Simulation summary

ordered PbSe0.4Te0.6(100) slab in I4/mmm, No. 139, 6.7 Å film; GGA-PBEsol; surface energy: 0.50 J/m2
Ti5NbAl6(001) slab in Immm, No. 71, 5.9 Å film; HSE; work function: 4.17 eV
MgAg2GeTe4 in I-42m, No. 121, neutral Ge_Mg, 32-atom cell, from the pure elements; GGA-PBEsol; formation energy: 2.02 eV
MgBeSe2 in I-42d, No. 122; GGA-PBEsol; lowest optical phonon at the zone centre (negative if imaginary): 90.16 cm⁻¹; mean electronic relative permittivity: 5.526; long-wavelength refractive index (mean over directions): 2.351; birefringence (extraordinary less ordinary index): -0.010
CaNi2P4(100) slab in Fddd, No. 70, 3.8 Å film; SevenNet-0 (machine-learned potential); surface energy: 0.55 J/m2
InTiF5 in Imm2, No. 44; HSE; theoretical band gap: 2.10 eV
MnWN2 in P6_3/mmc, No. 194, Sb_W, 1 in 8; AM05; density of states within about 0.4 eV of the Fermi level: 0.468 states/eV per atom; spin polarisation near the Fermi level: -18.85 %; largest spin moment on one atom: 2.292 μB
Sc9HfAl2 in P4/mmm, No. 123, neutral Sc_Al, 24-atom cell, from the pure elements; SevenNet-0 (machine-learned potential); formation energy: 1.24 eV
thortveitite-type In2Si2O7, B_Si, 1 in 8; PBEsol+U+SOC; net spin moment of the cell: 1 μB; largest spin moment on one atom: 0.525 μB; largest orbital moment on one atom, in size: 0.002 μB
ordered In0.875Al0.125P0.25Sb0.75 in Pm, No. 6; MS0; theoretical gap between filled and empty levels: 0.000 eV
Ta2Ru5As(100) slab in Pbam, No. 55, 13.5 Å film; r²SCAN; work function: 4.22 eV
Hf4CoAg in P4/mmm, (101) surface, 9.1 Å film; r²SCAN; density of states within about 0.2 eV of the Fermi level: 0.849 states/eV per atom; spin polarisation near the Fermi level: 3.11 %
Sc2MoSi2 in P4/mbm, No. 127; r2SCAN+SOC; density of states within about 0.4 eV of the Fermi level: 0.567 states/eV per atom
YRuO3 in Pnma; GGA-PBEsol; magnetic moment: 0.18 μB/atom
La6PSb5 in C2/m, No. 12, Ca_La (site 2 of 2), 1 in 18; AM05 (remark: doubtful); density of states within about 0.4 eV of the Fermi level: 0.336 states/eV per atom
CoNi4Al5(110) slab in C2/m, No. 12, 7.6 Å film; HSEsol; work function: 4.57 eV